Computed values

one HF molecule on free-standing monolayer h-BN with a ten-atom hole (two fused rings) whose 8 rim atoms each carry one H, the relaxed defect's two sides differ, and one is called the upper by RPBE-D3(0) on r2SCAN+rVV10 geometries (remark: r2SCAN+rVV10 missed its lab check on the few such cases measured; partly strain, at r2SCAN+rVV10's lattice constant) -> barrier to pass through the sheet from its physisorption well on the upper side 0.088 eV